Task: estimate the r2SCAN+U result for BaMnP2O7 (P21/c, no. 14) (at 600 K).
Answer: cutoff frequency for 50% of the phonon heat transport in 100 nm grains 45 cm^-1 and cutoff frequency for 90% of the phonon heat transport in 100 nm grains 225 cm^-1

Q: What does r2SCAN+U give for CoPdF6 (R-3, no. 148)?
A: The root-mean-square displacement of Co along one axis at 298 K is 0.081 angstrom, the root-mean-square displacement of Pd along one axis at 298 K is 0.073 angstrom and the root-mean-square displacement of F along one axis at 298 K is 0.106 angstrom.